Within HSE06, orthorhombic Zr2ZnAl intermetallic (Amm2) is found to have a density of states within about 0.2 eV of the Fermi level of 0.638 states/eV per atom and a mean Fermi velocity of 4.761 10⁵ m/s.
Within PET-MAD-S 1.6+D3(BJ) (machine-learned potential), monoclinic ordered Ba1.5Sr1.5Au2Zn2As4 (C2/m) is found to have a shear modulus (Hill average) of 31.68 GPa, a Young's modulus (Hill average) of 80.48 GPa, a highest zone-centre vibration of the computed cell of 208.1 cm⁻¹, an energy of mixing from Ba3Au2Zn2As4 and Sr3Au2Zn2As4 in the P-3m1 structure of 8.165 meV/atom, a Poisson's ratio (Hill average) of 0.270 and a longitudinal speed of sound in a polycrystal of 3.761 km/s.